Compound, Space group, Case, Theory, Remark, Result
C, Fd-3m, "Mn on C's site, charge -1, no free-carrier scattering", r2SCAN + T-matrix and Boltzmann transport, "this method missed its lab check on dopants that give free carriers; rough, as it's largely extrapolated to long waves", lattice thermal conductivity at 300 K for a defect concentration of 1 × 10²¹ cm⁻³ 194 W/m·K
SiIOH(a) → OH(a) + SiI(a) at the Si-terminated Mo3Si(110) surface, -, -, r2SCAN+rVV10//rev-vdW-DF2, the same calculation in rev-vdW-DF2 missed its lab check, activation energy from the adsorbed reactant 0.54 eV
amorphous indium gallium zinc oxide with an atomic ratio of In:Ga:Zn = 5:1:3, -, "Zn atom (with a share of the trapped electrons; neighbours O at 1.88, 1.92, 1.98 and 2.06 Å; nearest metal In at 2.99 Å; 2.23 Å from the defect) at an O vacancy (charge 0; the missing O was bonded to 3 In and 1 Zn; nearest metals In at 1.7 Å, In at 1.9 Å, Zn at 2.2 Å, In at 2.7 Å and In at 3.5 Å)", HSE06 ΔSCF on r2SCAN geometries, not checked against measurements; a learned potential made the glass, zinc 2p core-level binding energy minus its mean value in the film without defects 0.09 eV
Pt2CdZn, No. 123, -, r²SCAN, not checked against measurements, Zn-s fraction of the projected DOS at the Fermi energy 6 %; Zn p-orbital share of the PDOS at EF 6 %; PDOS_Zn-d(EF)/ΣPDOS(EF) 1 %
"Cu2O(100) with 5.6 bridging OH per nm² (a model of copper's native oxide), carrying the product of O-H* + RuO4 → O-RuO3(OH)*", -, "reaction RuO3(OH)* + H2 → RuHO2(OH)2*, simulation cell cross-section 1.43 nm²", r2SCAN+rVV10, its electronic state is in doubt; the precursor's own reaction is doubtful, product-state length of the newly formed H–O bond 0.96 Å; product-state length of the newly formed Ru–H bond 1.60 Å
Rh-substituting Mo at the [001] symmetric tilt Σ5 (310) grain boundary in CsCl-type RhAl, -, A = 0.84 nm² per solute, RPBE, not checked against measurements, impurity segregation energy at the most favourable site with respect to a substitutional lattice site in bulk RhAl (negative = exothermic) -0.45 eV
gaseous SiCl2(OMe2), -, name: dichloro(dimethyl ether)silicon, B2GP-PLYP-D3(BJ)//ωB97X-D3(BJ), not checked against measurements, vertical ionization energy 8.50 eV; IE_ad 7.56 eV; adiabatic EA (anion relaxes to weakly associated fragments) 0.73 eV; anion VDE (anion is a weakly bound complex of fragments) 1.59 eV
a Si dangling bond (backed by two O and one Si) near the interface of SiO2 on Si(001) (model 2), -, "0.9 Å into the amorphous SiO2 from interface 1, total charge 0, reaction: Si• + HF → Si-F + H", r²SCAN, "one path at one site in one model; a route with other bond changes is lower; the released atom ends up bonded, not free; an end point may not be fully relaxed; more than one step, with one saddle converged; not checked against measurements", energy barrier from the initial state to the transition state 0.92 eV
YF3 (bulk), Pnma, etch reaction YF3(s) + 3 CH3OH(g) → Y(OCH3)3(g) + 3 HF(g), RPBE//r2SCAN+rVV10, only r2SCAN+rVV10 has a lab check's verdict, "overall reaction energy, normalized per atom removed 4.48 eV"
hydrogenated amorphous silicon carbide (SiC:H) with 42% H (modelled as Si40C44H60), -, "reaction Si-C + NH3 → Si-NH2 + H-C of one molecule with one Si-C bond, at one 1.88 Å bond picked as typical, with the attacked Si bonded to 4 C, and the leaving C to 2 H and 2 Si at angles of 107°, 108° and 111° to the bond", r2SCAN on r2SCAN+rVV10 geometries, not checked against measurements; the glass is a bond-switching model, insertion energy of the intact molecule from the gas phase to a site beside the bond in the empty glass -0.13 eV
elementary step CHCCHCHCHCHO* + * → CHCCHCCHCHO* + H* on Ru(0001), -, -, r2SCAN+rVV10//rev-vdW-DF2, not checked against measurements, "surface reaction energy ΔE, each adsorbate in its own cell -0.40 eV"
an isolated pair of neutral Li and Cd atoms, -, "lowest electronic state found, head-on collision, by centre-of-mass energy", scalar-relativistic Hartree-Fock, not checked against measurements, classical turning point at 1000 eV 0.3282 Å; classical turning point at 3000 eV 0.1953 Å
C11b MoSi2 (7 -5 10)/(3 -1 22) 64° asymmetric grain boundary, -, -, r²SCAN, not checked against measurements, interfacial energy of the grain boundary 2.33 J/m²
Ru(0001)/β-Si3N4(0001) CSL heterointerface containing Mn, -, "solute coverage 1 atom per 1.58 nm², 25:3 coincidence cell, 30° rotation, Si3N4 strained 2.6% and 2.6%", r²SCAN, "this method missed its lab check; an idealized interface, with no sites tried inside the Si3N4", "Rice-Wang change in work of separation per solute atom, solute on the Ru fracture surface (negative if embrittling) 0.07 eV; change in work of separation per area for cleavage that leaves the solute on ruthenium 0.01 J/m²"
bare α-Al2O3(0001), -, "C atom (bonded to 3 H and C; 2.5 Å above the adsorbate-free surface's top heavy atom; one of 2 alike) of intact adsorbed AlEt3, coverage 0.73 per nm²", HSE06 ΔSCF on r2SCAN+rVV10 geometries, "not checked against measurements; at best metastable, as a reacted form is lower", C 1s BE shift from gas-phase Et3Al (reference atom: C bonded to 3 H and C) -0.18 eV
cleavage of the Sn–O bond by aqueous F⁻ in the Sn(OH)3-OSn(OH)3 cluster model of SnO2, -, "no further explicit waters, etchant at 1 mol/L, a path on which the metal first binds the new group", ωB97M-V/C-PCM//B3LYP-D4, "this method missed its lab check; in ωB97M-V/SMD it lies below a neighboring minimum, so is no barrier from that side; includes the metal's uptake of water; the metal may hold too few waters; with so few waters the separated reactants lie too high, so the etchant seems too reactive; forms with a further bridge, which can be much lower, were left out", "G_rel of the 1st TS (forming Sn–F bond, 25 °C, zero at separated reactants) -57.2 kJ/mol"
titanium substituted for tungsten at the (112)[1-10] symmetrical tilt grain boundary in C11b-structured WSi2, -, "optimal segregation site, A = 0.82 nm² per solute atom", r²SCAN, -, d_min(Ti-Si) at the Ti solute 2.57 Å; d_min(Ti-W) at the Ti solute 3.40 Å; Voronoi volume of the Ti solute 15.6 Å3
"hydrogen-containing amorphous carbon (36 at.% H, cell formula C96H54)", -, "one NO molecule, lowest-energy site in one cell, centered 2.64 Å from the nearest atom of the pristine glass, shortest contact N–H 2.37 Å", r2SCAN+rVV10, not checked against measurements; the glass is a bond-switching model; the search can miss sites where the gas takes an electron or reacts, "E_sol (vs. free gas, < 0 if bound) -0.38 eV; change in zero-point energy on dissolution 0.02 eV"
elementary step CH3CHNCH3* + * → CH3CNCH3* + H* on Cu(111), -, -, harmonic transition-state theory on RPBE//rev-vdW-DF2, "the reactant is unbound in this method, so this means little", lg(k_fwd/s⁻¹) at 200 °C 2.1; lg(k_fwd/s⁻¹) at 300 °C 4.0; lg(k_fwd/s⁻¹) at 400 °C 5.3
"hydroxylated α-cristobalite SiO2(101) (single silanols, 4.9 OH/nm²)", -, "C atom (in C4H12N2Sn; bonded to 3 H and N; C-N 1.44 Å) of the adsorbed product of the step O-Sn(NMe2)3* + H → O-Sn(NMe2)2* + HNMe2 (earlier: Sn(NMe2)4 binds at O-H and loses NMe2 as HNMe2), adsorption density 0.61 nm⁻²", r2SCAN ΔSCF on r2SCAN+rVV10 geometries, "its lab check passed, but had no case like this; the product may have lower forms", BE(C 1s) relative to E_vac of the surface prior to adsorption (single-line experimental calibration) 291.55 eV
amorphous InGaZnO4 quenched at 3 K/ps, -, "Ga atom (bonded to 4 O at 1.82 to 1.86 Å), quenched structure 4, no defects", LAK on r2SCAN geometries, "such values missed their lab check; a learned potential made the glass; the sign means little, as η is near 1", NQCC C_Q for Ga-71 -14.5 MHz
4H-silicon carbide, -, "F_i–N_C pair, 4H polytype, charge +1, spin 1/2, on the quasi-cubic site of C, about Cs symmetry, nucleus: N with 3 Si at 1.79 to 1.91 Å and 1 F at 1.95 Å, part of the defect and with the most spin", PBEsol on HSE06 geometries, this charge is never the stable one, isotropic part of the nitrogen-14 hyperfine tensor 20.4 MHz; ¹⁴N anisotropic hyperfine constant b (A∥ = a + 2b) 25.8 MHz; ¹⁴N NQCC 1.37 MHz; N↑ − N↓ in the atom's Voronoi cell 0.477 electrons
isolated Hf atom on a suspended pristine 1T-HfS2 monolayer, -, -, HSE06+rVV10 on r2SCAN+rVV10 geometries, not checked against measurements, penetration barrier through the sheet from the landing site 2.65 eV
ZnO (zinc oxide), -, "Cu_i defect, in the q = +1 charge state", r²SCAN, -, nearest-neighbor Cu–O distance 1.80 Å; bond-stretching force constant k between Cu and its nearest O neighbor 17.4 eV/Å²; 2nd shortest Cu-O interatomic distance around Cu 1.84 Å; Cu–O stretching force constant for the 2nd nearest O atom 13.9 eV/Å²; nearest-neighbor Cu–Zn distance 2.27 Å; bond-stretching force constant k between Cu and its nearest Zn neighbor 7.2 eV/Å²